Computed values

According to TASK, V_O defect in the interface region of a-HfO2 on a-In2O3 (layer: amorphous In2O3, distance from interface 2: 0.3 Å, bonded atoms: 2 Hf + 2 In) (remark: one site in one model; shallow levels aren't counted; the defect moves or rebonds away from this site; a lower structure may be missing) has a stable charge across the gap of amorphous In2O3 of 2 e.